{"compound": "monoclinic Sc6Se2S3", "space_group": "C2/m", "method": "DFT-r2SCAN", "ρλ figure of merit along the worst transport axis [×10⁻¹⁶ Ω m²]": 44.5}